[MACE-MPA-0 (machine-learned potential)] Sc2CoGa (Fm-3m) (remark: not the ground state; without LO-TO splitting): highest zone-center phonon = 210 cm-1